Calculated properties

Within HSE06-D3(BJ)//r2SCAN+rVV10, the etch step (*O)2SiF2 + F(g) → (*O)SiF3 + *O• (F• breaking the Si-O back bond, from the Si side) on low-temperature quartz SiO2(0001) with 9.7 F per nm² (simulation cell with a 1.44 nm² cross-section parallel to the surface) (remark: not checked against measurements) is found to have an adsorption energy before reaction (negative if bound) of -0.05 eV, a reaction energy with the separated reactants as the zero of energy of -0.45 eV and a minimum ΔE_rxn over the sites sampled (separated reactants → product) of -0.68 eV.

Within HSE06 on r2SCAN geometries, the recoil ejection of F from the surface of fluorinated monoclinic HfO2(-111), with 18.3 F per nm² (kick 50° from the outward normal at a random open azimuth to the F atom, which has 1 F-Hf bond to the surface and is outermost, 1.31 nm² cell at 0 K) (remark: not checked against measurements) is found to have a vertical dissociation energy for removing a neutral fluorine atom at fixed geometry of 6.90 eV.

Within r2SCAN+rVV10//rev-vdW-DF2, MoCp(CO)2(NO) adsorbed on Mo(110) precovered with 4.6 NH per nm² (1.75 nm² of surface per periodic cell) (remark: the same calculation in rev-vdW-DF2 missed its lab check on clean surfaces; an adsorbed state may be short-lived) is found to have an adsorption energy (negative values indicate binding) of -6.02 eV.

Iron substituting for silicon (FeSi) in 3C-carborundum (spin state with total moment 2 μB for defect charge +2 and 1 μB for defect charge +1) was studied in DD-r2SCAN (remark: the spin is unsure; such barriers missed their lab check, and real ones can be far lower), where its classical h⁺ capture barrier (CCD curve crossing, q_initial = +1) equals 0.06 eV and its Marcus-theory energy barrier to hole capture, initial charge +1 equals 0.06 eV.